Simulation summary

When the transition state of the gas-phase abstraction Ni(tmeda)Cl2 + CH3 → Ni(tmeda)Cl + CH3Cl (doublet path; tmeda: tetramethylethylenediamine) is calculated with ωB97X-D3(BJ) (remark: spin-contaminated), the imag. freq. (abs. value) is 639 cm^-1, the d(Ni–C) of the additional bond between the reactants is 2.35 Å, the Mayer bond order (MBO) of the additional Ni–C bond linking the reactants is 0.37, the Hirshfeld charge of the first reactant fragment is -0.11 e and the summed atomic spin populations Σρ_spin of the reactant 1 fragment is 1.14. We ran ωB97X-D3(BJ) on the saddle point for the gas-phase MoO2Cl2 + SiH4 → MoO(SiH3)(OH)Cl2 addition (singlet PES) and found that its imag. freq. (abs. value) is 1498 cm^-1, its d(Mo–H) of the additional bond between the reactants is 1.85 Å, its Mayer bond order (MBO) of the additional Mo–H bond linking the reactants is 0.25 and its Hirshfeld charge of the first reactant fragment is -0.12 e. We ran ωB97X-D3(BJ) on the gas-phase insertion TS for SiH(CH3)3 + SiH2 → CH3Si(CH3)2SiH3 (singlet PES) and found that its imag. freq. (abs. value) is 190 cm^-1 and its Hirshfeld charge of the first reactant fragment is 0.15 e. We ran ωB97X-D3(BJ) on the gas-phase abstraction TS for SiF4 + H → SiF3 + HF (via the spin-doublet route) and found that its imag. freq. (abs. value) is 814 cm^-1, its d(Si–H) of the additional bond between the reactants is 1.71 Å, its Mayer bond order (MBO) of the additional Si–H bond linking the reactants is 0.53, its Hirshfeld charge of the first reactant fragment is -0.10 e and its summed atomic spin populations Σρ_spin of the reactant 1 fragment is 0.79. When the transition state of the gas-phase ligand exchange TiCl4 + Al(CH3)3 → Ti(CH3)Cl3 + Al(CH3)2Cl (singlet path, step 2 of 2) is calculated with ωB97X-D3(BJ), the imag. freq. (abs. value) is 61 cm^-1 and the Hirshfeld charge of the first reactant fragment is -0.15 e. When the transition state of the gas-phase reaction MoCp2 + HOSiH2OSiH2OH → MoH(OSiH2OSiH2OH)Cp2 (triplet path; second reactant: a molecular model of a pair of neighbouring silanols; surface modeled: silica) is calculated with ωB97X-D3(BJ), the imag. freq. (abs. value) is 692 cm^-1, the Hirshfeld charge of the first reactant fragment is 0.61 e and the summed atomic spin populations Σρ_spin of the reactant 1 fragment is 1.89. When the first-order saddle point on the gas-phase protolysis pathway from ScCl3 + HCOOH to Sc(HCOO)Cl2 + HCl (singlet PES) is calculated with ωB97X-D3(BJ), the imag. freq. (abs. value) is 213 cm^-1 and the Hirshfeld charge of the first reactant fragment is 0.05 e. When the saddle point for the gas-phase WOF4 + N2H4 → W(NH2NH)(OH)F4 addition (singlet PES) is calculated with ωB97X-D3(BJ), the imag. freq. (abs. value) is 1586 cm^-1 and the Hirshfeld charge of the first reactant fragment is -0.37 e. We ran ωB97X-D3(BJ) on the first-order saddle point on the gas-phase protolysis pathway from Al(CH3)3 + CH3OH to Al(CH3O)(CH3)2 + CH4 (singlet PES) and found that its imag. freq. (abs. value) is 1239 cm^-1, its d(Al–H) of the additional bond between the reactants is 1.80 Å, its Mayer bond order (MBO) of the additional Al–H bond linking the reactants is 0.13 and its Hirshfeld charge of the first reactant fragment is -0.03 e. When the transition state for the gas-phase abstraction reaction GeH4 + CH3 → GeH3 + CH4 (via the spin-doublet route) is calculated with ωB97X-D3(BJ), the imag. freq. (abs. value) is 631 cm^-1, the Hirshfeld charge of the first reactant fragment is -0.01 e and the summed atomic spin populations Σρ_spin of the reactant 1 fragment is 0.29. When the transition state for the gas-phase abstraction reaction GaF3 + CH3 → GaF2 + CH3F (via the spin-doublet route) is calculated with ωB97X-D3(BJ), the imag. freq. (abs. value) is 900 cm^-1, the d(Ga–C) of the additional bond between the reactants is 3.57 Å, the Mayer bond order (MBO) of the additional Ga–C bond linking the reactants is 0.33, the Hirshfeld charge of the first reactant fragment is -0.19 e and the summed atomic spin populations Σρ_spin of the reactant 1 fragment is 0.53. When the transition state for the gas-phase abstraction reaction AlCl3 + SiH3 → AlCl2 + SiH3Cl (via the spin-doublet route) is calculated with ωB97X-D3(BJ), the imag. freq. (abs. value) is 132 cm^-1, the d(Al–Si) of the additional bond between the reactants is 2.78 Å, the Mayer bond order (MBO) of the additional Al–Si bond linking the reactants is 0.46, the Hirshfeld charge of the first reactant fragment is -0.11 e and the summed atomic spin populations Σρ_spin of the reactant 1 fragment is 0.69. We ran ωB97X-D3(BJ) on the transition state of the gas-phase silylation Ta((CH3)3CN)(N(CH3)2)3 + SiH4 → Ta((CH3)3CN)(N(CH3)2)2(SiH3) + HN(CH3)2 (singlet path) and found that its imag. freq. (abs. value) is 830 cm^-1 and its Hirshfeld charge of the first reactant fragment is 0.37 e. We ran ωB97X-D3(BJ) on the transition state of the gas-phase reaction Hf(N(CH3)2)3Cp + cyclo[CH2SiH2CH2SiH2] → Hf(CH2SiH2CH2SiH2N(CH3)2)(N(CH3)2)2Cp (singlet path; second reactant: a molecular model of a carbosilane ring of two Si; surface modeled: a low-k organosilicate) (remark: another of the model's groups binds in the highest saddle, which may lie too low) and found that its imag. freq. (abs. value) is 166 cm^-1, its d(Hf–Si) of the additional bond between the reactants is 2.87 Å, its Mayer bond order (MBO) of the additional Hf–Si bond linking the reactants is 0.25, its d(Hf–H) of the additional bond between the reactants is 2.33 Å, its Mayer bond order (MBO) of the additional Hf–H bond linking the reactants is 0.21 and its Hirshfeld charge of the first reactant fragment is 0.11 e. When the transition state of the gas-phase silylation Ti(N(CH3)2)2Cl2 + SiH4 → Ti(N(CH3)2)2(SiH3)Cl + HCl (singlet path) is calculated with ωB97X-D3(BJ), the imag. freq. (abs. value) is 248 cm^-1, the d(Ti–H) of the additional bond between the reactants is 2.10 Å, the Mayer bond order (MBO) of the additional Ti–H bond linking the reactants is 0.13 and the Hirshfeld charge of the first reactant fragment is 0.05 e. When the transition state for the oxidative addition reaction RhCl(PF3) + CH3CH2I → Rh(C2H5)ClI(PF3) in the gas phase (on the triplet potential energy surface) is calculated with ωB97X-D3(BJ), the imag. freq. (abs. value) is 242 cm^-1, the d(Rh–H) of the additional bond between the reactants is 1.84 Å, the Mayer bond order (MBO) of the additional Rh–H bond linking the reactants is 0.27, the Hirshfeld charge of the first reactant fragment is -0.05 e and the summed atomic spin populations Σρ_spin of the reactant 1 fragment is 1.69. We ran ωB97X-D3(BJ) on the transition state of the gas-phase silylation Cu(P(CH3)3)Cp + SiH4 → Cu(P(CH3)3)(SiH3) + CpH (singlet path) and found that its imag. freq. (abs. value) is 1244 cm^-1, its d(Cu–H) of the additional bond between the reactants is 1.71 Å, its Mayer bond order (MBO) of the additional Cu–H bond linking the reactants is 0.26 and its Hirshfeld charge of the first reactant fragment is 0.26 e. When the transition state of the gas-phase ligand exchange Ni(CH2CHCH2)Cp + AlCl3 → NiCpCl + Al(CH2CHCH2)Cl2 (singlet path, step 1 of 2) is calculated with ωB97X-D3(BJ) (remark: spin-contaminated), the imag. freq. (abs. value) is 126 cm^-1, the d(Ni–Al) of the additional bond between the reactants is 2.79 Å, the Mayer bond order (MBO) of the additional Ni–Al bond linking the reactants is 0.13, the Hirshfeld charge of the first reactant fragment is 0.34 e and the magnitude of the net spin population on the first reactant's atoms is 0.01. When the transition state of the gas-phase silylation Rh(cod)Cp + SiH4 → Rh(SiH3)(cod) + CpH (singlet path, step 2 of 2; cod: 1,5-cyclooctadiene) is calculated with ωB97X-D3(BJ), the imag. freq. (abs. value) is 807 cm^-1, the d(Rh–H) of the additional bond between the reactants is 1.55 Å, the Mayer bond order (MBO) of the additional Rh–H bond linking the reactants is 0.63 and the Hirshfeld charge of the first reactant fragment is 0.13 e. When the transition state of the gas-phase reaction Ru(tmm)(CO)2 + Si(OH)(CH3)(OSiH3)2 → RuH(OSi(CH3)(OSiH3)2)(tmm)(CO)2 (singlet path; second reactant: a molecular model of a silanol beside a methyl; surface modeled: a low-k organosilicate; tmm: trimethylenemethane) is calculated with ωB97X-D3(BJ), the imag. freq. (abs. value) is 929 cm^-1, the d(C–H) of the additional bond between the reactants is 1.86 Å, the Mayer bond order (MBO) of the additional C–H bond linking the reactants is 0.17 and the Hirshfeld charge of the first reactant fragment is 0.32 e. When the transition state for the gas-phase ligand-exchange reaction VOCl3 + BH3 → VH(O)Cl2 + BH2Cl (spin multiplicity 1, reaction step 1/2) is calculated with ωB97X-D3(BJ), the imag. freq. (abs. value) is 130 cm^-1, the d(V–B) of the additional bond between the reactants is 2.68 Å, the Mayer bond order (MBO) of the additional V–B bond linking the reactants is 0.19 and the Hirshfeld charge of the first reactant fragment is 0.20 e. When the gas-phase transition state leading from SiCl(CH3)3 and cyclic OSiH2OSiH2 to Si(CH3)3(OSiH2OSiH2Cl) (singlet path; second reactant: a molecular model of a siloxane ring of two Si; surface modeled: silica) is calculated with ωB97X-D3(BJ), the imag. freq. (abs. value) is 150 cm^-1 and the Hirshfeld charge of the first reactant fragment is 0.00 e. When the transition state of the gas-phase protolysis MoCl5 + (CH3)3CNH2 → Mo((CH3)3CNH)Cl4 + HCl (doublet path) is calculated with ωB97X-D3(BJ), the imag. freq. (abs. value) is 648 cm^-1, the Hirshfeld charge of the first reactant fragment is -0.09 e and the summed atomic spin populations Σρ_spin of the reactant 1 fragment is 1.00. We ran ωB97X-D3(BJ) on the transition state for the gas-phase ligand-exchange reaction BBr3 + AlCl3 → BBr2Cl + AlBrCl2 (spin multiplicity 1, reaction step 2/2) and found that its imag. freq. (abs. value) is 127 cm^-1 and its Hirshfeld charge of the first reactant fragment is -0.02 e. We ran ωB97X-D3(BJ) on the first-order saddle point on the gas-phase protolysis pathway from MoO2Cl2 + HCOOH to MoO2(HCOO)Cl + HCl (singlet PES) and found that its imag. freq. (abs. value) is 85 cm^-1 and its Hirshfeld charge of the first reactant fragment is 0.04 e. When the transition state for CH3C(O)OH + Si(OCH3)(OSiH3)3 → Si(OH)(OSiH3)3 + CH3OC(CH3)O in the gas phase (singlet path; second reactant: a molecular model of a methoxy group; surface modeled: silica) is calculated with ωB97X-D3(BJ), the imag. freq. (abs. value) is 670 cm^-1 and the Hirshfeld charge of the first reactant fragment is -0.10 e. We ran ωB97X-D3(BJ) on the transition state of the gas-phase reaction RuCp2 + C6H5OH → Ru(OC6H5)Cp + CpH (singlet path; second reactant: a molecular model of a phenolic hydroxyl; surface modeled: an oxidised carbon mask, or a resist) and found that its imag. freq. (abs. value) is 1237 cm^-1 and its Hirshfeld charge of the first reactant fragment is 0.16 e. We ran ωB97X-D3(BJ) on the transition state of the gas-phase reaction Ru(C2H5)Cp(CO)2 + SiF(OSiH3)3 → RuCpF(CO)2 + Si(OSiH3)3(CH2CH3) (singlet path; second reactant: a molecular model of a fluoride; surface modeled: silica) and found that its imag. freq. (abs. value) is 145 cm^-1 and its Hirshfeld charge of the first reactant fragment is 0.58 e. When the transition state of the gas-phase reaction RuO4 + cyclo[NHSiH2NHSiH2] → RuO3(cyclo[NSiH2NHSiH2])(OH) (singlet path; second reactant: a molecular model of a silazane ring of two Si; surface modeled: silicon nitride) is calculated with ωB97X-D3(BJ) (remark: spin-contaminated), the imag. freq. (abs. value) is 1458 cm^-1, the Hirshfeld charge of the first reactant fragment is 0.01 e and the magnitude of the net spin population on the first reactant's atoms is 0.14. We ran ωB97X-D3(BJ) on the transition state for the gas-phase ligand-exchange reaction Si(CH3)4 + AlCl3 → SiCl(CH3)3 + Al(CH3)Cl2 (singlet PES) and found that its imag. freq. (abs. value) is 240 cm^-1 and its Hirshfeld charge of the first reactant fragment is 0.22 e. We ran ωB97X-D3(BJ) on the saddle point for the gas-phase Hf(CH3O)4 + SiH4 → Hf(CH3O)3(SiH3) + CH3OH silylation reaction (singlet PES) and found that its imag. freq. (abs. value) is 939 cm^-1 and its Hirshfeld charge of the first reactant fragment is 0.14 e. When the transition state of the gas-phase reaction SiCl3(CH2CH2CH3) + cyclo[OSiH2OSiH2] → SiCl2(CH2CH2CH3)(OSiH2OSiH2Cl) (singlet path; second reactant: a molecular model of a siloxane ring of two Si; surface modeled: silica) is calculated with ωB97X-D3(BJ), the imag. freq. (abs. value) is 75 cm^-1 and the Hirshfeld charge of the first reactant fragment is -0.08 e.